* Li5CrF8 (Cmmm): r2SCAN+U me*[001] 8.5 m₀, electron effective mass along [100] 9.9 m₀, electron effective mass me* along the b direction 16 m₀
* CsLiRu2O8 (C2/m): HSE06 calculated band-gap energy 1.12 eV
* Y2TeO6 (P2_1/c): r2SCAN distance between the nearest tellurium and oxygen atoms 1.90 Å, distance between the nearest yttrium and oxygen atoms 2.22 Å
* Mg14MnCrO16 (Pmmm): r2SCAN+U shifted to the HSE06 gap calculated absorption onset energy minus bandgap 0.21 eV, direct absorption onset at α = 10 μm⁻¹ 4.85 eV, coefficient of direct absorption for 589 nm light 0.00 per μm, ideal solar conversion efficiency of a 0.5 micron thick PV cell without phonon-assisted absorption 2.4 %